Simulation summary

HSE06 (relaxed in HSE06) run on an O vacancy holding one H in amorphous In-Al oxide (In:Al = 2:1) (remark: a learned potential made the glass; not checked against measurements; the RPA puts such levels lower in energy; some of its traps are shallow in r2SCAN, and may ionise in a larger cell; at some sites another trap is over 1 eV lower) finished: transition energy E(+1/-1), standard deviation over sites = 0.37 eV, site-to-site variation (standard deviation) of the +1/-1 level, after any energetically favourable hop at each charge = 0.36 eV
ωB97X-D3(BJ) run on entrance-channel complex of the gas-phase Si(CH3)2(OCH3)2 + Al(CH3)3 → Si(CH3)3(OCH3) + Al(CH3O)(CH3)2 exchange reaction, spin multiplicity 1 finished: entropy relative to the separated reactants at 298 K and 1 bar = -194.6 J/(mol K), Σq_Hirshfeld (atoms of reactant 1) = 0.30 e
TASK on r²SCAN+rVV10 geometries run on short-circuited Mo(110)/wurtzite Al0.67Sc0.33N(0001)/Mo(110) capacitor, 8 cation planes thick, ordered alloy with zigzag chains of the rarer cation, bcc Mo strained to fit the film, single domain, with 1/3 O added for each outermost cation at its top interface (remark: not checked against measurements; an interface reacted; such voltages were far off in lab checks, mostly with the wrong sign) finished: built-in potential Vbi (n-type Schottky barrier at the top electrode minus that at the bottom, at D = 0) = 0.16 V
r²SCAN on r²SCAN+rVV10 geometries run on α-cristobalite SiO2(101) with 2.4 OSiMe3 and 2.4 OH per nm², C atom (in COS; bonded to O and S, and to C of the surface) of reacted COS (turned into C2H3OS (with CH3 from the slab, on Si)), coverage 0.61 per nm² (remark: one of several forms of this termination; other products may be lower) finished: Bader effective charge of carbon in the ground state = 0.24 e
DFT (PBEsol) run on a single N adatom on Nb(110) (remark: not checked against measurements) finished: atomic adsorption energy with respect to the isolated atom (negative means binding) = -8.160 eV
PBEsol ΔSCF on r²SCAN+rVV10 geometries run on monoclinic HfO2(001) hydroxylated to 7.6 bridged OH groups/nm², N atom (bonded to 2 H and N, and to Hf of the surface) of intact adsorbed N2H4, adsorbed at a surface density of 0.95 × 10¹⁴ per cm² (remark: its lab check passed, but had no case like this) finished: N 1s BE (vs. E_vac of the adsorbate-free surface, one-point calibration to experiment) = 406.24 eV
rev-vdW-DF2 run on MoO2Cl2 adsorbed on Si-terminated Mo3Si(110) precovered with 17.7 Si per nm², 1.35 nm² cell (remark: the surface itself rearranges; the layer rearranges into a higher form than its reference, and a lower one may exist; an adsorbed state may be short-lived; the search may have missed a lower arrangement of the layer) finished: net charge of the adsorbed species by Bader analysis = -2.38 e, change in surface work function after adsorption = 0.32 eV, upper end of the adsorbate's harmonic vibrational spectrum = 678 cm^-1
r2SCAN meta-GGA run on magnesium monoxide (MgO) (Fm-3m), Os incorporated on the Mg sublattice (OsMg), μ_tot(q = 0) = 0 μB, μ_tot(q = -1) = 1 μB (remark: from an extrapolated curve; such values missed their lab check) finished: ΔE_rel at q = -1, initial geometry q = 0 = 1.55 eV, dimensionless Huang–Rhys coupling constant S for the defect relaxing in charge state -1 from its charge 0 geometry = 27
r²SCAN+rVV10 run on a bilayer of GaSe-type GaInSe2 (Se-In-Ga-Se from the bottom) on ZrSe2 sliding from AbC AccA to AbC BaaB stacking, sites lettered from the bottom, anions in capitals, strained to a common lattice (remark: not checked against measurements) finished: interlayer binding energy (in AbC AccA stacking) = 16.27 meV/Å², per-cell sliding energy barrier out of AbC AccA stacking = 21.59 meV per unit cell, area-normalized sliding barrier for sliding away from AbC AccA stacking = 1.698 meV Å⁻², sliding barrier out of AbC BaaB stacking = 6.96 meV per unit cell
rev-vdW-DF2 run on bare (100) surface of TiN, ordered monolayer of the alcohol C12H26O (R-OH → RO* + ½ H2, R = dodecyl), Γ = 3.74 molecules nm⁻², 1/cell (remark: this kind of calculation missed its lab check; such changes were mostly too negative) finished: work function change upon coating = -0.01 eV
HSE06 hybrid DFT run on cubic gallium monoarsenide, pair made of an interstitial H atom and N incorporated on the As sublattice (H_i–N_As), charge 0, spin 1/2, about C3v symmetry, nucleus: As with 4 Ga at 2.45 to 2.46 Å, 10.3 Å from the atom with the most spin, mean of 3 alike finished: arsenic-75 quadrupolar coupling constant CQ = 1.74 MHz, asymmetry parameter η = 0.37, site spin magnetisation (Voronoi-cell integration) = 0.002 electrons
LAK on r²SCAN geometries run on a-InGaZnO (In:Ga:Zn = 5:1:3), O atom (bonded to 2 In and 1 Zn; 3.09 Å from the defect) at an O vacancy holding one H (charge -1; as H on metal; the missing O was bonded to 1 In, 1 Ga and 1 Zn; nearest metals Zn at 1.5 Å, In at 2.1 Å, Ga at 2.5 Å, Zn at 3.3 Å and Zn at 3.4 Å) (remark: such values missed their lab check; a learned potential made the glass; it may ionize in a larger cell; metals trap two of the electrons, and in HSE06 such forms are almost never as stable as charge +1) finished: electric quadrupole coupling constant C_Q of the O-17 nucleus = 3.85 MHz
PBEsol on HSE06 geometries run on β-trisilicon tetranitride, pair made of a Si-on-N antisite and B incorporated on the Si sublattice (SiN–BSi), charge +1, spin 1/2, on the N site with 3 Si at a mean 1.73 Å, about C1 symmetry, nucleus: Si with 1 N at 1.94 Å, 1 B at 2.17 Å and 2 Si at 2.21 Å, part of the defect and with the most spin finished: site spin magnetisation (Voronoi-cell integration) = 0.321 electrons
CCSD(T)//ωB97X-D3(BJ) run on insertion SiHCl3(g) + SiHCl(g) → SiHCl2SiHCl2(g) finished: molar reaction enthalpy ΔrH at T = 298 K = -178.2 kJ mol⁻¹
HISS run on nitrogen substituting for oxygen together with added fluorine near the amorphous SiO2/amorphous InGaZnO4 interface, 1.3 Å into the a-InGaZnO4 from interface 1 (remark: one site in one model; its depth differs with its charge; not checked against measurements) finished: binding energy Eb referenced to an isolated F atom, positive for a bound state, with the defect charge unchanged at -1 = 3.04 eV, Eb(F) at EF = EC of a-InGaZnO4 (vs. free F atom, Eb > 0 means bound) = 3.52 eV
HSE06 on r²SCAN geometries run on a-InGaZnO (In:Ga:Zn = 3:2:1), O atom (bonded to 1 In, 2 Ga and 1 Zn; 2.46 Å from the defect) at an O vacancy holding one H (charge -1; as H on metal; the missing O was bonded to 2 In, 1 Ga and 1 Zn; nearest metals Zn at 1.8 Å, Ga at 2.0 Å, In at 2.2 Å, In at 2.6 Å and In at 3.3 Å) (remark: such values missed their lab check; a learned potential made the glass; it may ionize in a larger cell; metals trap two of the electrons, and in HSE06 such forms are almost never as stable as charge +1; includes a lasting rearrangement of the glass) finished: electric quadrupole coupling constant C_Q of the O-17 nucleus = 3.30 MHz
harmonic transition-state theory on rev-vdW-DF2 run on reaction Rh(EtCp)(cod)* → Rh(cyclo[C(CHCH3)CHCHCHCH])(cod)* + H* on Rh(111) precovered with 5.7 NH per nm², 1.57 nm² cell, cod: 1,5-cyclooctadiene (remark: this method missed its lab check on clean surfaces' barriers; may be too fast, as any rise to the separated fragments isn't counted) finished: base-10 logarithm of the forward reaction rate constant in s⁻¹ at 200 °C = 2.4, base-10 logarithm of the forward reaction rate constant in s⁻¹ at 300 °C = 4.3, base-10 logarithm of the forward reaction rate constant in s⁻¹ at 400 °C = 5.7
LAK on r²SCAN geometries run on amorphous oxide of In and Ga in the atomic ratio 1:2, In atom (bonded to 5 O at 2.05 to 2.19 Å), quenched sample no. 4, free of defects (remark: such values missed their lab check, which had only other elements; a learned potential made the glass) finished: indium-115 quadrupolar coupling C_Q = 166 MHz
harmonic transition-state theory on optB88-vdW//rev-vdW-DF2 run on Si3H8(ads) → SiH3SiH2SiH2(ads) + H(ads) on Si-terminated NbSi2(10-12), CH3O-precovered at 7.8 nm⁻², slab cell with a surface area of 1.53 nm² (remark: the same calculation in rev-vdW-DF2 missed its lab check on clean surfaces' barriers; the surface itself rearranges; an adsorbed state may be short-lived; it may split as it lands; the barrier may be too high, as the path starts above the reactants' lowest state; the layer rearranges into a higher form than its reference, and a lower one may exist) finished: base-10 logarithm of the forward reaction rate constant in s⁻¹ at 200 °C = -9.2, base-10 logarithm of the forward reaction rate constant in s⁻¹ at 300 °C = -5.7, base-10 logarithm of the forward reaction rate constant in s⁻¹ at 400 °C = -3.3
r2SCAN meta-GGA run on boron nitride (BN) (F-43m), pair made of a vacancy on the B sublattice and Si incorporated on the B sublattice (VB–SiB), charge 0, Cs symmetry, atom: the defect's Si, with 4 N as neighbours finished: Einstein frequency along the stiffest axis (all other atoms fixed) = 740 cm^-1, middle principal Einstein frequency of the atom with the rest of the lattice held fixed = 674 cm^-1, lowest principal Einstein frequency of the atom with the rest of the lattice held fixed = 613 cm^-1
harmonic transition-state theory on RPBE//rev-vdW-DF2 run on AlH3Cl* → AlH2Cl* + H* on Al/Cu-terminated θ-CuAl2(101) finished: base-10 logarithm of the forward reaction rate constant in s⁻¹ at 200 °C = 9.9, base-10 logarithm of the forward reaction rate constant in s⁻¹ at 300 °C = 10.4, base-10 logarithm of the forward reaction rate constant in s⁻¹ at 400 °C = 10.8, lg(k_rev/s⁻¹) at 300 °C, site-normalised, unit coverages = 5.8
rev-vdW-DF2 run on amorphous InGaZnO4 with 6.9 OH per nm², band of the O-H stretch of OH bonded to two Ga (one mode per cell) at the reacting site after the step O-GaMe2* + H2O → O-GaMe(OH)* + CH4 (earlier: GaMe3 binds at O-H and loses Me as CH4), 1.2 nm² cell (remark: such values missed their lab check in r2SCAN+rVV10; one small patch, and a learned potential made the glass; the product may have lower forms) finished: ω_harm = 3680 cm^-1
r2SCAN meta-GGA run on an O vacancy with added H near the interface of amorphous HfO2 on amorphous SiO2, 5.5 Å into the amorphous HfO2 from interface 1 (remark: one site in one model; the passivant doesn't stay bonded at the defect; the same calculation in HSE06 missed its lab check) finished: (+3/+1) charge transition level above the VBM of amorphous HfO2 = 2.11 eV
rev-vdW-DF2//r²SCAN+rVV10 run on SnF4(001), reaction Sn* + 4 F* + 3 SiI4(g) → Sn vacancy + SnFI3(g) + 3 SiFI3(g) at a top Sn atom (originally bonded to 6 F), 1.65 nm² cell (remark: r2SCAN+rVV10 missed its lab check on which materials etch) finished: overall reaction energy per atom removed = -0.21 eV